First-principles data

r²SCAN on r²SCAN+rVV10 geometries gives a vacancy of O at the 180° domain wall on (100) in polar orthorhombic (Pca21) HfO2 (with the tetragonal pattern kept and the polar layers in register, charge +1, defect at (0.25, 0.75, 0.25) of the non-polar parent's cell, 3-fold O site, one defect per 51 Å² of wall) (remark: not checked against measurements; the wall slides freely from some places; the fixed cell favours places midway through a step; uncorrected for its images' field, which can attract the wall) a defect–domain-wall binding energy (positive = attractive) of 0.211 eV.